DFT results

V3PdAu (I4mm)
functional: r2SCAN
mean Bader charge on vanadium atoms: 0.46 e
mean Bader charge on palladium atoms: -0.63 e
mean Bader charge on gold atoms: -0.74 e

RhPt12In3 (No. 123)
functional: r2SCAN
resistivity–mean free path product along the worst axis: 19.5 ×10⁻¹⁶ Ω m²
degree of spin polarization of the current: -4 %